Calculated properties

At the PBEsol level, Ba3GeO5 [P-43m] shows a lowest optical phonon at the zone centre (negative if imaginary) of 52.19 cm⁻¹, a mean electronic relative permittivity of 3.750, a long-wavelength refractive index (mean over directions) of 1.937 and a birefringence (extraordinary less ordinary index) of 0.000. Experimentally, Ba3GeO5 (tetragonal) has a refractive index of 1.91 (at 589 nm, greatest principal value).
At the r2SCAN level, LaPtSbO6 [P312] (+0.8% biaxial strain in the (0001) plane) shows a lowest optical phonon at the zone centre (negative if imaginary) of 119.2 cm⁻¹, a mean electronic relative permittivity of 4.564, a long-wavelength refractive index (mean over directions) of 2.136 and a birefringence (extraordinary less ordinary index) of -0.232.